First-principles data

Formula; Symmetry; Functional; Highest plasma frequency of any direction [eV]
PdPtAs4; P2_1/c, monoclinic; r2SCAN+rVV10; 0.95